Computed values

At the DD-PBE0 on HSE06 geometries level, N on O's site next to N on O's site in anatase TiO2 [I41/amd] (charge -1, spin 1/2, about C1 symmetry, nucleus: Ti with 5 O at 1.92 to 2.00 Å and 1 N at 1.97 Å, 1.97 Å from the atom with the most spin) (remark: this charge is never the stable one) shows an isotropic ⁴⁷Ti hyperfine coupling a of 3.60 MHz, an axial ⁴⁷Ti hyperfine coupling b (A∥ = a + 2b) of 0.24 MHz and a net spin on the atom (in its Voronoi cell) of -0.013 electrons.